First-principles data

| Crystal | Space group | Functional | Result | experimental value |
|---|---|---|---|---|
| thallium yttrium fluoride TlYF$_6$ | P-6m2 | hybrid DFT (HSE06) | calculated lowest direct bandgap 3.95 eV | - |
| FeSeS | P2$_1$3 | hybrid DFT (HSE06) | calculated lowest direct bandgap 1.84 eV | - |
| TaSiCl$_8$ | C2/m | hybrid DFT (HSE06) | calculated lowest direct bandgap 2.21 eV | - |
| lithium gallium oxide LiGaO$_2$ | I-42d | r²SCANh | calculated lowest direct bandgap 4.88 eV; crystal density 4.24 g cm⁻³; decomposition energy (negative if stable) 18 meV/atom | LiGaO2 (orthorhombic, Pna21): band gap 5.6 eV; LiGaO2 (orthorhombic, point group mm2, Pna21): density 4.187 g/cm³ (single crystal) |
| GaNaTe2 | I4/mcm | hybrid DFT (HSE06) | calculated lowest direct bandgap 1.10 eV | - |
| potassium copper palladium oxide KCuPdO$_2$ | Imma | hybrid DFT (HSE06) | calculated lowest direct bandgap 3.22 eV | - |
| matlockite-type BaClF | P4/nmm | hybrid DFT (HSE06) | calculated lowest direct bandgap 6.83 eV | - |
| ThSiN$_3$ | P2$_1$/c | hybrid DFT (HSE06) | calculated lowest direct bandgap 1.60 eV | - |